First-principles data

Formula	System	Method	Result
product complex of the gas-phase reaction CoCp(CO)2 + SiH(OSiH3)3 → CoH(CO)2 + Si(OSiH3)3(cyclo[CHCHCHCHCH])	singlet; second reactant: a molecular model of a hydride; surface modeled: silica	ωB97X-D3(BJ)	cobalt–carbon distance for the bond that the reaction cleaves 2.01 Å; MBO(Co–C) for the bond broken during the reaction 2.48; silicon–hydrogen distance for the bond that the reaction cleaves 2.68 Å; MBO(Si–H) for the bond broken during the reaction 0.03; Co–H distance (bond formed in the reaction) 1.49 Å; Co–H Mayer BO (bond made in the reaction) 0.66
the gas-phase reaction CoCp2 + C6H5OH → Co(OC6H5)Cp + CpH	second reactant: a molecular model of a phenolic hydroxyl; surface modeled: an oxidised carbon mask, or a resist	ωB97X-D3(BJ)	length of the reacting Co–C bond in the first reactant 2.08 Å; Mayer's bond order for the reacting cobalt-carbon bond in the first-listed reactant 2.18; Hirshfeld partial charge on the Co atom of the first reactant 0.12 e; H–O interatomic distance for the bond undergoing reaction in the second reactant 0.96 Å; Mayer's bond order for the reacting hydrogen-oxygen bond in the second-listed reactant 0.96